Simulation summary

Task: estimate the r2SCAN+D4 result for As4O4F12 (No. 2).
Answer: calculated density 3.71 g cm⁻³

Q: What does PBE give for SrPt2Si2 (No. 129)?
A: The calculated density is 9.51 g cm⁻³, the energy of cohesion is 5.27 eV/atom and the total DOS at the Fermi energy is 0.44 per eV per atom.

Task: estimate the r2SCAN+U result for Ac2MnFeO6 (No. 12).
Answer: calculated density 8.61 g cm⁻³

Q: What does r2SCAN+rVV10 give for KNaPd2S4 (No. 12)?
A: The calculated density is 3.98 g cm⁻³ and the energy of cohesion is 3.66 eV/atom.

Experiment gives Na2SeO4 (Fddd) a density of 3.213 g/cm³ (orthorhombic).
Task: estimate the r²SCAN result for sodium selenate (No. 70).
Answer: calculated density 3.26 g cm⁻³, E_compound − E_competing phases -135 meV/atom and energy of cohesion 3.78 eV/atom

Q: What does r²SCAN give for gamma-CsPbI3 (Pnma)?
A: The calculated density is 5.14 g cm⁻³, the E_compound − E_competing phases is -19 meV/atom and the energy of cohesion is 2.66 eV/atom.

Q: What does r²SCAN give for RaSrSnO4 (P4/nmm)?
A: The calculated density is 7.29 g cm⁻³, the E_compound − E_competing phases is 10 meV/atom and the energy of cohesion is 5.11 eV/atom.

Measurements on LaTe3 (Cmcm) find a density of 6.88 g/cm³ (orthorhombic (pseudotetragonal)).
Task: estimate the optB86b-vdW result for lanthanum tritelluride (No. 63).
Answer: calculated density 6.76 g cm⁻³, E_compound − E_competing phases -7 meV/atom and total DOS at the Fermi energy 0.25 per eV per atom

Q: What does r²SCAN give for Fe2Ni3Be (No. 123)?
A: The calculated density is 7.95 g cm⁻³, the energy of cohesion is 4.72 eV/atom and the total DOS at the Fermi energy is 0.447 per eV per atom.

Task: estimate the r²SCAN result for Cr4O5 (No. 119).
Answer: calculated density 5.07 g cm⁻³, E_compound − E_competing phases 201 meV/atom, energy of cohesion 5.18 eV/atom and total DOS at the Fermi energy 0.43 per eV per atom

Q: What does r²SCAN give for Ac2MgAg (Fm-3m)?
A: The calculated density is 7.33 g cm⁻³, the energy of cohesion is 3.03 eV/atom and the total DOS at the Fermi energy is 0.999 per eV per atom.

Task: estimate the r²SCAN result for Ti2CO (No. 166).
Answer: calculated density 5.14 g cm⁻³, E_compound − E_competing phases -64 meV/atom, energy of cohesion 6.91 eV/atom and total DOS at the Fermi energy 0.41 per eV per atom

Q: What does r²SCAN give for Sc3Cu2Sn3 (No. 156) (nonmagnetic calculation)?
A: The calculated density is 5.96 g cm⁻³, the energy of cohesion is 4.26 eV/atom and the total DOS at the Fermi energy is 0.26 per eV per atom.

Q: What does r²SCAN give for HfCrC (P4/nmm)?
A: The calculated density is 10.29 g cm⁻³, the energy of cohesion is 6.45 eV/atom and the total DOS at the Fermi energy is 0.08 per eV per atom.

Task: estimate the r2SCAN+rVV10 result for RbMo2Br7 (No. 5).
Answer: calculated density 4.84 g cm⁻³, E_compound − E_competing phases 22 meV/atom and energy of cohesion 3.34 eV/atom

Task: estimate the r²SCAN result for Ta2Ni9Bi (No. 139).
Answer: calculated density 12.09 g cm⁻³, E_compound − E_competing phases 82 meV/atom, energy of cohesion 5.15 eV/atom and total DOS at the Fermi energy 0.53 per eV per atom

Task: estimate the r²SCAN result for MgZnSn (F-43m).
Answer: calculated density 5.34 g cm⁻³, E_compound − E_competing phases 23 meV/atom, energy of cohesion 2.27 eV/atom and total DOS at the Fermi energy 0.19 per eV per atom

Q: What does PBEsol give for CoIr2Zn (P-6m2)?
A: The calculated density is 16.08 g cm⁻³ and the total DOS at the Fermi energy is 0.58 per eV per atom.

Q: What does r2SCAN+rVV10 give for LiTl2CuTe2 (No. 31)?
A: The calculated density is 8.04 g cm⁻³ and the energy of cohesion is 3.02 eV/atom.

Task: estimate the r2SCAN+rVV10 result for TlHgAuTe2 (No. 62).
Answer: calculated density 9.68 g cm⁻³, E_compound − E_competing phases 54 meV/atom and energy of cohesion 2.53 eV/atom

Q: What does r²SCAN give for LiCrSe2 (No. 227)?
A: The calculated density is 4.89 g cm⁻³ and the energy of cohesion is 3.63 eV/atom.

Task: estimate the r2SCAN+rVV10 result for RhTe6Cl3 (R-3c).
Answer: calculated density 5.58 g cm⁻³, E_compound − E_competing phases -20 meV/atom and energy of cohesion 2.97 eV/atom

Experimentally, KN3 (I4/mcm) has a density of 2.04 g/cm³ (293 K).
Q: What does r²SCAN give for tetragonal potassium azide?
A: The calculated density is 2.06 g cm⁻³, the E_compound − E_competing phases is -36 meV/atom and the energy of cohesion is 4.00 eV/atom.

Q: What does r2SCAN+U give for LiMgVF7 (No. 20)?
A: The calculated density is 3.24 g cm⁻³ and the E_compound − E_competing phases is 38 meV/atom.

Task: estimate the r2SCAN+rVV10 result for BaCa2 (P-3m1).
Answer: calculated density 2.48 g cm⁻³, E_compound − E_competing phases 48 meV/atom, energy of cohesion 2.17 eV/atom and total DOS at the Fermi energy 1.18 per eV per atom

Q: What does r²SCAN give for RbBiSe2 (No. 166)?
A: The calculated density is 5.82 g cm⁻³, the E_compound − E_competing phases is -34 meV/atom and the energy of cohesion is 2.93 eV/atom.

When AgCuS (stromeyerite, Cmcm) is measured, the density is 6.26 g/cm³ (from X-ray cell).
Task: estimate the r²SCAN result for silver copper sulfide (No. 62).
Answer: calculated density 6.90 g cm⁻³, E_compound − E_competing phases 67 meV/atom, energy of cohesion 3.36 eV/atom and total DOS at the Fermi energy 0.02 per eV per atom

Q: What does r²SCAN give for EuTaO4 (P2/c)?
A: The calculated density is 8.65 g cm⁻³, the E_compound − E_competing phases is -45 meV/atom and the energy of cohesion is 6.84 eV/atom.

Q: What does r2SCAN+U give for CoMoCl5 (No. 12)?
A: The calculated density is 3.22 g cm⁻³ and the E_compound − E_competing phases is 20 meV/atom.

Q: What does r²SCAN give for TaAsO4 (No. 9)?
A: The calculated density is 6.62 g cm⁻³, the E_compound − E_competing phases is 35 meV/atom and the energy of cohesion is 5.99 eV/atom.

Task: estimate the r2SCAN+U result for Li2CrO3 (No. 167).
Answer: calculated density 4.03 g cm⁻³, E_compound − E_competing phases 141 meV/atom and total DOS at the Fermi energy 0.27 per eV per atom

Task: estimate the r2SCAN+U result for CoPdF6 (No. 148).
Answer: calculated density 4.80 g cm⁻³ and E_compound − E_competing phases -33 meV/atom